DFT results

CuAl(11-2)/As2Se3(010) by r2SCAN+rVV10 with HSE06 band edges (remark: this method failed a lab check: a barrier's change between two metals on one substrate) => electron injection barrier 1.18 eV, hole injection barrier 0.785 eV
amorphous P0.5Si0.5O1.64N0.41/GaN gate stack by r2SCAN with hybrid band edges (remark: a learned potential made the glass; this method failed a lab check: barrier for electrons) => E_c(P0.5Si0.5O1.64N0.41) - E_c(GaN) 4.15 eV